DFT results

We ran GGA-PBEsol on Sc2TiCo3 (P2/m) and found that its net magnetization is 0.17 μ_B/atom. When ScV3O6 (R3) is calculated with HSE, the net magnetization is 0.60 μ_B/atom. We ran HSE on Cu2Co (P-3m1) and found that its net magnetization is 0.68 μ_B/atom. When Fe4Ir (I4/m) is calculated with PBEsol+SOC, the net magnetization is 2.17 μ_B/atom.